First-principles data

formula	case	method	vacuum-level shift upon adsorption (vs. the adsorbate-free surface) [eV]
bare monoclinic ZrO2(-111)	intact adsorbed O3, coverage 0.75 per nm²	r²SCAN on r²SCAN+rVV10 geometries	0.12